Simulation summary

1. the Σ21 (541)[-111] symmetric tilt grain boundary in bcc Mo: r2SCAN shortest molybdenum-molybdenum distance 2.45 Å